First-principles data

Cs2K2Cd4AsP3 (Cm) was studied in HISS, where its computed band gap equals 1.14 eV.

Within DD-RSH-CAM, CsRbCaBrI3 (Imm2) is found to have a computed band gap of 6.37 eV.

Within N12-SX, HfZrTi2Ni4Ge4 (Pm, #6) (+3.38% shear, axes [010] and [001]) (remark: doubtful: the k-mesh, or the interpolation on it, may be too coarse) is found to have a computed band gap of 0.65 eV.

Within HSEsol, CrAg8 (I4/mmm) is found to have a computed band gap of 0.00 eV.

Within DFT (PBEsol), Mg2Zn3Se5 (I-4m2) is found to have a computed band gap of 1.64 eV.

InAl6N7 (R3m, #160) was studied in optB88-vdW, where its computed band gap equals 1.43 eV.

KAlSi (P-6m2, #187) was studied in r²SCAN0, where its computed band gap equals 1.27 eV.

ZnH4O2Br2 (C2/m, #12) was studied in HSE06 hybrid DFT, where its computed band gap equals 4.83 eV.